Simulation summary

We ran HSE06 ΔSCF on r2SCAN+rVV10 geometries on an N atom (bonded to 2 C and Si, and to Al of the surface) of intact adsorbed SiH(NMe2)3 on amorphous Al2O3 with a surface fluorine density of 7.2 nm⁻² (surface coverage 0.90 nm⁻²) (remark: not checked against measurements; one small patch, and a learned potential made the glass; the surface is metastable, as it has a lower form) and found that its N 1s binding energy shift with respect to N bound to 2 C and one Si in gaseous tris(dimethylamino)silane is 2.31 eV.
We ran hybrid DFT (HSE06) on the Mn_Si defect in zinc-blende Si0.5Ge0.5 (ordered-alloy cell, N↑ − N↓ equivalent to 3 μB with defect charge 0 and 4 μB with defect charge -1) (remark: may be a broken-symmetry spin state; from an extrapolated curve; such barriers missed their lab check, and real ones can be far lower) and found that its ΔE_b for electron capture, q = 0 (classical, from potential energy curves along the configuration coordinate) is 1.28 eV.
We ran transition-state theory on r2SCAN+rVV10 on tricarbonyl(trimethylenemethane)ruthenium adsorbed on a full inhibitor layer of ethanol (bound by EtOH → C2H5O* + ½ H2; 5.9 per nm²), less one molecule per cell, on clean Mo(110) (supercell area 1.54 nm², p_gas = 10 Pa) (remark: not checked against measurements; it binds more strongly between the inhibitors; the reference layer relaxed to a lower form; with estimated vibrations) and found that its log10 θ_mol,eq (fractional, non-reactive) at 250 °C is -10.6.
When the dissociation of SiICH3* into SiCH3* and I* on Si-terminated hexagonal MoSi2(10-11) is calculated with r2SCAN+rVV10//rev-vdW-DF2 (remark: the same calculation in rev-vdW-DF2 missed its lab check), the activation energy from the adsorbed reactant is 0.29 eV.
We ran detailed balance with unit sticking on rev-vdW-DF2 on AlCp adsorbed on Al-terminated θ-CuAl2(001) (remark: this method missed its lab check on binding energies) and found that its log10(k_d/s⁻¹) for desorption at 200 °C is 2.9, its log10(k_d/s⁻¹) for desorption at 300 °C is 5.1 and its log10(k_d/s⁻¹) for desorption at 400 °C is 6.6.
We ran hybrid DFT (HSE06) on Be/Hf co-substituted wurtzite AlN with cation-site fractions of 12.5% Be and 12.5% Hf (no applied stress, one SQS realization with cell contents Al36Be6Hf6N48) (remark: the same calculation in r2SCAN+rVV10 missed its lab check; linear only in small fields) and found that its squared thickness-mode coupling factor k_t² is 9.7 %.
When TiF4 on clean RuAl(110) (non-dissociative adsorption, θ = 1.00 nm⁻²) is calculated with rev-vdW-DF2 (remark: the same calculation in r2SCAN+rVV10 missed its lab check), the energy of adsorption, negative when adsorption is favorable is -1.33 eV.
When the gas-phase reaction Si(NCO)(OMe)3 → Si(OMe)3 + NCO is calculated with PBE0-D3(BJ) (remark: not checked against measurements), the BDE at 298 K is 523.3 kJ/mol and the entropy of reaction, ΔS_rxn (T = 298 K, P = 1 bar) is 161 J/(mol K).
We ran ωB97X-D3(BJ) on gaseous SnMe(NH2)⁻ (doublet, anion of: amido(methyl)tin) and found that its Hirshfeld atomic charge of Sn is -0.32 e, its Hirshfeld charge on the CH₃ ligand is -0.33 e, its Hirshfeld charge on the NH2 ligand is -0.35 e, its spin population (Hirshfeld) of the tin atom is 0.86, its methyl Hirshfeld spin population is 0.07 and its Hirshfeld spin population of the amido group is 0.07.
We ran r2SCAN on r2SCAN+rVV10 geometries on a Cl atom (bonded to Ta) of intact adsorbed TaCl5 on pristine TiN(100) (surface coverage 0.86 nm⁻²) (remark: a charge-transfer final state, so the main line may lie higher) and found that its QTAIM charge of Cl in the presence of the core hole, including the hole's charge is 0.01 e and its Bader electrons gained by the adsorbate upon core-hole creation (overestimates the charge transfer) is 0.84.
When the Ag_Fe defect in bcc Fe (Im-3m) is calculated with DFT (PBEsol), the local moment of the impurity atom is 0.1 μB and the total magnetization change on defect formation is -2.7 μB.
We ran LAK on r2SCAN geometries on an In atom (with a share of the trapped electrons; neighbours O at 2.10, 2.14, 2.19, 2.21 and 2.32 Å; nearest metal In at 3.00 Å; 2.23 Å from the defect) at an O vacancy (charge 0; the missing O was bonded to 3 In; nearest metals In at 1.8 Å, In at 2.2 Å, In at 2.3 Å, In at 2.8 Å and Ga at 3.8 Å) in amorphous In-Ga oxide (In:Ga = 3:1) (remark: such values missed their lab check, which had only other elements; a learned potential made the glass) and found that its quadrupole coupling constant C_Q of ¹¹⁵In is -159 MHz and its asymmetry parameter of the nuclear quadrupole interaction is 0.51.
We ran LAK on r2SCAN geometries on a Ga atom (bonded to 4 O; 3.96 Å from the defect) at interstitial H (charge -1; as H on metal; nearest metals In at 1.7 Å, In at 2.1 Å, In at 3.1 Å, In at 3.5 Å and Ga at 4.0 Å) in a-In–Ga–Zn–O with cation ratio In:Ga:Zn = 3:1:1 (remark: such values missed their lab check; a learned potential made the glass; usually not the lowest form at this charge; includes a lasting rearrangement of the glass; the sign means little, as η is near 1) and found that its C_Q(⁷¹Ga) is 15.0 MHz.
We ran r2SCAN+rVV10 on a Bi atom (bonded to 3 O) of gaseous tris(tert-butoxo)bismuth (Bi(OtBu)3) (isolated molecular species) and found that its shortest Bi-O bond distance is 2.05 angstrom and its length of the longest bismuth–oxygen bond is 2.09 angstrom.
We ran r2SCAN+rVV10 on the reaction Ru(C6H6)(chd) → Ru(chd)* + C6H6* (Ru(C6H6)(chd) = (benzene)(1,3-cyclohexadiene)ruthenium) at a full inhibitor layer of aniline (bound by aniline → C6H6N* + ½ H2; 1.9 per nm²) on clean Ru(0001) (cell footprint 1.57 nm²) (remark: not checked against measurements; a spectator ligand has slipped on or left its metal; the inhibitors move aside, over an unknown barrier) and found that its final-state energy with products adsorbed, relative to reactants at infinite separation is -0.98 eV.
When electron-impact ion-pair formation from gas-phase CHF2I giving CHFI⁺ and F⁻ is calculated with PBE0-D3(BJ)//ωB97X-D3(BJ) (remark: not checked against measurements), the reaction threshold energy from thermochemistry at 0 K is 9.79 eV.
When a free pair of neutral potassium and vanadium atoms (lowest electronic state found, interaction energy divided by the bare nuclear Coulomb repulsion) is calculated with scalar-relativistic r2SCAN (remark: not checked against measurements; r2SCAN's free V atom has a configuration that isn't the lowest in CCSD(T)), the screening function at an interatomic distance of 1.4 Å is 0.00356, the screening function at an interatomic distance of 1.5 Å is 0.00254, the screening function at an interatomic distance of 1.6 Å is 0.00180, the screening function at an interatomic distance of 1.8 Å is 0.000921, the screening function at an interatomic distance of 2 Å is 0.000478 and the screening function at an interatomic distance of 2.2 Å is 0.000233.
When Mg_i in amorphous LaAlO3 (E_F at midgap) is calculated with PBEsol on r2SCAN geometries (remark: not checked against measurements; a learned potential made the glass), the most stable charge state is 2 e.
When the encounter complex in the gas-phase addition reaction of RuOF4 with CH3OH yielding Ru(CH3O)(OH)F4 (in the singlet electronic state) is calculated with PBE0-D3(BJ)//ωB97X-D3(BJ) (remark: not checked against measurements), the relative enthalpy ΔH at 298 K (isolated reactants taken as zero) is -39.1 kJ/mol.
We ran r2SCAN ΔSCF on r2SCAN+rVV10 geometries on an F atom (in ClF; bonded to Cl) of reacted ClF3 (split into ClF (on O) and 2 × F (on Zr)) on hydroxylated (-111) face of monoclinic-phase ZrO2 bearing 4.5 bridging OH groups per square nanometer (surface coverage 0.75 nm⁻²) (remark: its lab check passed, but had no case like this; other products may be lower) and found that its F 1s core-electron binding energy (CEBE) from the adsorbate-free substrate's vacuum level on a scale anchored to one measured line is 688.06 eV.
We ran r2SCAN on HSE06 geometries on Al on Si's site in 4H-SiC (P63mc) (4H polytype, charge 0, spin 1/2, on the hexagonal site of Si, about C1 symmetry, nucleus: C with 3 Si at 1.85 to 1.86 Å and 1 Al at 1.99 Å, 3.23 Å from the atom with the most spin) (remark: the cell is far too small for this state; sensitive to the k-mesh; in a test radical the isotropic part was over 25% off the all-electron value) and found that its isotropic ¹³C hyperfine coupling constant is 7.91 MHz and its anisotropic ¹³C HFC A_aniso (A∥ = A_iso + 2A_aniso) is 6.44 MHz.
We ran PBE0-D3(BJ)//ωB97X-D3(BJ) on the gas-phase dissociative electron attachment e⁻ + Rh(hfac)(CO) → Rh(CO)⁻ + hfac (hfac: hexafluoroacetylacetonato) (remark: not checked against measurements) and found that its reaction threshold energy from thermochemistry at 0 K is 2.50 eV.
We ran ωB97M-V/SMD//B3LYP-D4 with 12 explicit outer waters on the water-solvated [WO2(C3H3O4)(OH)(H2O)] complex (octahedral, singlet, ligand bound by 2 carboxyl O, protonated at carboxyl O; ligand, in any protonation state: malonate) and found that its total IAO charge on the outer water molecules is 0.17 e.
When an O vacancy (charge +2; 3.6 Å into the amorphous Al2O3 from the interface at the Ga face (0001) of GaN; nearest its centre are O at 2.1 Å, Al at 2.1 Å and Al at 2.1 Å) in a stack of Al2O3/GaN(0001) stack is calculated with PBEsol on HSE06 geometries (remark: atoms' shifts narrowly missed their lab check; one small model of the interface; the glass has partly ordered; includes a wider rearrangement of the stack), the initial-state O 1s binding energy shift due to the defect, for a single atom 2.1 Å from the defect centre is 1.33 eV, the initial-state Al 2p core-level shift (CLS) in binding energy due to the defect for a single atom at 2.1 Å from its centre (lower in value of 2 inequivalent sites there) is 0.65 eV, the defect-induced ΔE_B(Al 2p) (initial state, one atom 2.1 Å from the defect center, higher of 2 distinct values there) is 1.18 eV, the initial-state O 1s core-level shift (CLS) in binding energy due to the defect for a single atom at 2.3 Å from its centre (lower in value of 2 inequivalent sites there) is 0.80 eV, the defect-induced ΔE_B(O 1s) (initial state, one atom 2.3 Å from the defect center, higher of 2 distinct values there) is 1.07 eV and the initial-state O 1s binding energy shift due to the defect, for a single atom 2.5 Å from the defect centre is 0.53 eV.